Simulation summary

Crystal & Case & Method & Shortest bond from adsorbate O to surface W [Å] \\
\hline
iPrOH adsorbed on bare W(110) & associative (non-dissociative) adsorption at 0.88 nm⁻² & vdW-DF2 & 2.28 \\